Compound & Symmetry & Case & Functional & Result \\
\hline
Sb2Te3 & Pnma & sheet, 2 layers & PBE+D3(BJ) & average distance from each atom to its closest neighbor 2.903 angstrom; separation of the outermost nuclei along the surface normal 12.64 angstrom; mean interlayer distance 6.694 angstrom \\
Ga$_{2}$PAs(11$\bar{2}$0) & P3m1 & d$_{slab}$ = 9.8 Å & PBEsol & average distance from each atom to its closest neighbor 2.365 angstrom; film thickness (nucleus to nucleus) 8.440 angstrom; closest atom–atom distance 2.286 angstrom \\
SnBiSbTe4 & R3m & sheet, 2 layers & rev-vdW-DF2 & average distance from each atom to its closest neighbor 3.096 angstrom; separation of the outermost nuclei along the surface normal 25.17 angstrom; mean interlayer distance 13.97 angstrom \\
BiSbTe$_{3}$ & Cm & two-dimensional crystal, 1L & PBE+D3(BJ) & average distance from each atom to its closest neighbor 3.039 angstrom; separation of the outermost nuclei along the surface normal 7.604 angstrom; lattice parameter a 4.289 angstrom; unit-cell edge length b 22.34 angstrom \\
Ge2NCl & Pmn21 & sheet, 1 layer & rev-vdW-DF2 & average distance from each atom to its closest neighbor 2.150 angstrom; separation of the outermost nuclei along the surface normal 7.692 angstrom; lattice parameter a 3.360 angstrom; unit-cell edge length b 4.200 angstrom \\
moncheite (platinum ditelluride) & - & (10$\bar{1}$0) surface, d$_{slab}$ = 14.0 Å & PBE & average distance from each atom to its closest neighbor 2.683 angstrom; film thickness (nucleus to nucleus) 12.71 angstrom; closest atom–atom distance 2.662 angstrom \\
InScY$_{2}$N$_{4}$(11$\bar{2}$0) & R$\bar{3}$m & d$_{slab}$ = 6.7 Å & PBEsol & average distance from each atom to its closest neighbor 2.151 angstrom; film thickness (nucleus to nucleus) 5.049 angstrom; closest atom–atom distance 2.054 angstrom \\
lanthanum yttrium oxide (LaYO$_{3}$) & P2$_{1}$/m & (010) surface, d$_{slab}$ = 3.8 Å & PBEsol & average distance from each atom to its closest neighbor 2.174 angstrom; film thickness (nucleus to nucleus) 2.412 angstrom; closest atom–atom distance 2.104 angstrom \\
fct PtCo(110) & - & d$_{slab}$ = 9.4 Å & PBEsol & average distance from each atom to its closest neighbor 2.568 angstrom; film thickness (nucleus to nucleus) 7.474 angstrom; closest atom–atom distance 2.547 angstrom \\
B33 NiHf(001) & Cmcm & d$_{slab}$ = 12.0 Å & PBEsol & average distance from each atom to its closest neighbor 2.558 angstrom; film thickness (nucleus to nucleus) 9.912 angstrom; closest atom–atom distance 2.519 angstrom \\
AgBaAs(11$\bar{2}$0) & P6$_{3}$/mmc & d$_{slab}$ = 6.8 Å & r²SCAN & average distance from each atom to its closest neighbor 2.809 angstrom; film thickness (nucleus to nucleus) 4.796 angstrom; closest atom–atom distance 2.544 angstrom \\
TiLaKO$_{4}$(100) & P4/nmm & d$_{slab}$ = 9.5 Å & PBEsol & average distance from each atom to its closest neighbor 2.098 angstrom; film thickness (nucleus to nucleus) 7.979 angstrom; closest atom–atom distance 1.715 angstrom \\
TlGeF$_{3}$ & P2$_{1}$/m & two-dimensional crystal, 1L & rev-vdW-DF2 & average distance from each atom to its closest neighbor 2.066 angstrom; separation of the outermost nuclei along the surface normal 5.201 angstrom; lattice parameter a 4.798 angstrom; unit-cell edge length b 5.869 angstrom \\
RuAl & P213 & (001) surface, 9.5 Å film & LDA & average distance from each atom to its closest neighbor 2.462 angstrom; film thickness (nucleus to nucleus) 8.020 angstrom; closest atom–atom distance 2.428 angstrom \\
(010) monoclinic Ge3SSeTe surface & Cm & slab thickness = 4.0 Å & PBE & average distance from each atom to its closest neighbor 2.546 angstrom; film thickness (nucleus to nucleus) 2.183 angstrom; closest atom–atom distance 2.437 angstrom \\
fergusonite lanthanum niobate(010) & C2/c & d$_{slab}$ = 11.4 Å & PBEsol & average distance from each atom to its closest neighbor 1.949 angstrom; film thickness (nucleus to nucleus) 10.47 angstrom; closest atom–atom distance 1.825 angstrom \\